DFT results

elementary step *Zn(C2H5) + *RuF5 → *Zn(C2H5)F + *RuF4 on the Ru(0001) surface | rev-vdW-DF2 (remark: this method missed its lab check; further bonds break past the saddle) | activation energy Ea (reference: reactants adsorbed separately): 0.08 eV